First-principles data

InGaZnO₄ with an amorphous structure, Zn atom (neighbours O at 1.91, 1.95, 2.01 and 2.12 Å; nearest metal Ga at 3.06 Å; 6.27 Å from the defect) at an O vacancy (charge +1; the missing O was bonded to 2 Ga and 1 Zn; nearest metals Ga at 1.1 Å, Zn at 2.1 Å, Ga at 2.8 Å, Ga at 3.0 Å and Ga at 3.2 Å) | HSE06 on r²SCAN geometries (remark: not checked against measurements; a learned potential made the glass; the isotropic part lacks core polarization; this form is never the stable one in HSE06) | isotropic ⁶⁷Zn hyperfine coupling constant 6.9 MHz | zinc-67 principal hyperfine parameter A of smallest magnitude 6.4 MHz | ⁶⁷Zn hyperfine coupling A_yy (intermediate-magnitude principal value) 6.6 MHz | principal ⁶⁷Zn HFCC (largest in magnitude) 7.6 MHz